SrPbTi2O6 (strontium lead titanium oxide) (space group #99); r²SCAN; enthalpy of formation: -3.04 eV/atom
SnSi2 (tin silicide) (space group #191); GGA-PBE (remark: doubtful: it includes the strain energy of another functional's geometry); enthalpy of formation: 0.44 eV/atom
ZrTa3Si4 (zirconium tantalum silicide) (space group #6); GGA-PBE (remark: doubtful: it includes the strain energy of another functional's geometry); enthalpy of formation: -0.52 eV/atom
SrBiSe2F, 2D sheet; SevenNet-l3i5 (machine-learned potential); enthalpy of formation: -1.75 eV/atom
LiCuS2 (lithium copper sulfide) (space group #58); optB86b-vdW (remark: doubtful: it includes the strain energy of another functional's geometry); enthalpy of formation: -0.66 eV/atom
Ta3WC4 (tantalum tungsten carbide) (space group #12), ordered, space group C2/m, 46% unlike pairs; MACE-MPA-0 (machine-learned potential); enthalpy of formation: -0.44 eV/atom
zinc blende Si0.5Ge0.5 (space group #216); r²SCAN; enthalpy of formation: 0.01 eV/atom
wurtzite gallium nitride (space group #186); PET-OMat-S (machine-learned potential); enthalpy of formation: -0.52 eV/atom; vs measured: formation enthalpy = -37.7 kcal/mol (N2 equilibrium pressure)